Simulation summary

compound & space group & system & functional & calculated lowest direct band-gap energy E_dir [eV] \\
\hline
ordered W0.5Mo0.5O3 & P4/nmm & under 2.5 GPa & HSE06@PBE & 1.807 \\